Simulation summary

- BaSrHf₂O₆ in C2/m: a learned potential, harmonic, on a structure that the potential relaxed and DFT didn't lowest optical phonon at Γ (negative if imaginary) by a learned potential 49 cm⁻¹, highest phonon at Γ without the LO shift by a learned potential 836 cm⁻¹, lowest phonon among the waves that double the cell (negative if imaginary) by a learned potential 30 cm⁻¹, most imaginary phonon (negative, or 0 if there is none) by a learned potential 0 cm⁻¹, top of the phonon spectrum by a learned potential 836 cm⁻¹, mean phonon frequency by a learned potential 293 cm⁻¹
- PbBi₂Po₂Te₂ in R3̄m: PET-MAD, harmonic, on a structure that the potential relaxed and DFT didn't lowest optical phonon at Γ (negative if imaginary) by a learned potential 26 cm⁻¹, highest phonon at Γ without the LO shift by a learned potential 127 cm⁻¹, lowest phonon among the waves that double the cell (negative if imaginary) by a learned potential 12 cm⁻¹, most imaginary phonon (negative, or 0 if there is none) by a learned potential 0 cm⁻¹, top of the phonon spectrum by a learned potential 127 cm⁻¹, mean phonon frequency by a learned potential 70 cm⁻¹
- Mo₂Tc₃Cu₃Zn₄ in P4/mmm: a learned potential, harmonic, on a structure that the potential relaxed and DFT didn't lowest optical phonon at Γ (negative if imaginary) by a learned potential 56 cm⁻¹, highest phonon at Γ without the LO shift by a learned potential 258 cm⁻¹, lowest phonon among the waves that double the cell (negative if imaginary) by a learned potential -22 cm⁻¹, most imaginary phonon (negative, or 0 if there is none) by a learned potential -22 cm⁻¹, top of the phonon spectrum by a learned potential 288 cm⁻¹
- IrP in Pnma: a learned potential, harmonic, on a structure that the potential relaxed and DFT didn't lowest optical phonon at Γ (negative if imaginary) by a learned potential -74 cm⁻¹, highest phonon at Γ without the LO shift by a learned potential 472 cm⁻¹, lowest phonon among the waves that double the cell (negative if imaginary) by a learned potential -45 cm⁻¹, most imaginary phonon (negative, or 0 if there is none) by a learned potential -74 cm⁻¹, top of the phonon spectrum by a learned potential 475 cm⁻¹
- WFeP in Pnma: PET-OMat, harmonic (on a structure that the potential relaxed and DFT didn't) lowest optical phonon at Γ (negative if imaginary) by a learned potential 103 cm⁻¹, highest phonon at Γ without the LO shift by a learned potential 425 cm⁻¹, lowest phonon among the waves that double the cell (negative if imaginary) by a learned potential 75 cm⁻¹, most imaginary phonon (negative, or 0 if there is none) by a learned potential 0 cm⁻¹, top of the phonon spectrum by a learned potential 426 cm⁻¹, mean phonon frequency by a learned potential 246 cm⁻¹
- HfTa₂Ge₂ in P4/mbm, element: Ge: a learned potential, harmonic, on a structure that the potential relaxed and DFT didn't lowest optical phonon at Γ (negative if imaginary) by a learned potential 88 cm⁻¹, highest phonon at Γ without the LO shift by a learned potential 275 cm⁻¹, lowest phonon among the waves that double the cell (negative if imaginary) by a learned potential 62 cm⁻¹, most imaginary phonon (negative, or 0 if there is none) by a learned potential 0 cm⁻¹, top of the phonon spectrum by a learned potential 278 cm⁻¹, mean phonon frequency by a learned potential 166 cm⁻¹
- CsInGeTe₄ in I222, element: In: PET-OMAD, harmonic (on a structure that the potential relaxed and DFT didn't) lowest optical phonon at Γ (negative if imaginary) by a learned potential -16 cm⁻¹, highest phonon at Γ without the LO shift by a learned potential 229 cm⁻¹, lowest phonon among the waves that double the cell (negative if imaginary) by a learned potential -10 cm⁻¹, most imaginary phonon (negative, or 0 if there is none) by a learned potential -16 cm⁻¹, top of the phonon spectrum by a learned potential 232 cm⁻¹
- LiLaS₂ in P3m1: a learned potential, harmonic, on a structure that the potential relaxed and DFT didn't lowest optical phonon at Γ (negative if imaginary) by a learned potential 141 cm⁻¹, highest phonon at Γ without the LO shift by a learned potential 408 cm⁻¹, lowest phonon among the waves that double the cell (negative if imaginary) by a learned potential 19 cm⁻¹, most imaginary phonon (negative, or 0 if there is none) by a learned potential 0 cm⁻¹, top of the phonon spectrum by a learned potential 480 cm⁻¹, mean phonon frequency by a learned potential 198 cm⁻¹